PBEsol ΔSCF on r²SCAN+rVV10 geometries run on hydroxylated α-Al2O3(0001) (15.3 bridging OH/nm²), Al atom (bonded to C, and to 2 O of the surface) of intact adsorbed AlMe, adsorbate coverage of 0.73 per nm² (remark: not checked against measurements; at best metastable, as a reacted form is lower; a bond of the surface opens) finished: core-level Al 2p3/2 binding-energy shift (relative to Al bonded to C in gaseous AlMe) = -4.79 eV